formula; system; functional; remark; result
model structure 2 for the SiO2-on-Si(111) system; "Si atom (bonded to 1 O at 1.66 Å and 3 Si at 2.35 to 2.38 Å; 0.9 Å into the Si from the interface) in a stack"; HSE06 ΔSCF; "atoms' shifts narrowly missed their lab check; one small model of the interface; the frozen core made Si's shifts 12% too large in test molecules"; Si 2p core-level shift with respect to the mean binding energy in the silicon interior 0.94 eV
(0001)-oriented wurtzite AlN between shorted (110)-oriented molybdenum electrodes; 12 cation planes thick, bcc Mo strained to fit the film, abrupt single-domain model; RPBE on r2SCAN+rVV10 geometries; "the same calculation in r2SCAN+rVV10 missed its lab check; includes any change in the interface's bonding"; Φ_n(P away from electrode) − Φ_n(P toward electrode) -0.61 eV